Computed values

r²SCAN gives C at the Σ9 (221)[1-10] symmetric tilt grain boundary in fcc Cu (one solute atom per 0.77 nm²) (remark: this method missed its lab check) a lowest segregation energy, referenced to an interstitial site in bulk Cu (negative values favour segregation) of -0.70 eV.